Calculated properties

Crystal, Space group, System, Theory, Electron-phonon mass enhancement parameter λ
Ca2Pd4As3, "I-4m2, no. 119", -, linear response in PBEsol, 0.72
AgAl8, I4/mmm, -, linear response in r2SCAN, 0.39
TiAg2, "P4/nmm, no. 129", -, linear response in r2SCAN, 0.32
Mo3B2, "P4/mbm, no. 127", -, linear response in PBEsol, 0.62
Pr3PdPt2Al3, P-62m, -, linear response in r2SCAN, 0.55
SmPtGa, "Pnma, no. 62", -, linear response in PBEsol, 0.513
La2PtGe, "P2_1/m, no. 11", -, linear response in r2SCAN, 0.27
Y2NiIn2Sn4, "Cmmm, no. 65", -, linear response in r2SCAN, 0.40
Ti5O, "C2/m, no. 12", spin-orbit: if heavy, linear response in r2SCAN, 0.41
TiNi3Al2, "P-3m1, no. 164", -, linear response in r2SCAN, 0.43
hexagonal Y3Ge5, "P-62c, no. 190", -, linear response in r2SCAN, 0.30
Sc4S3, "Cmmm, no. 65", -, linear response in r2SCAN, 0.36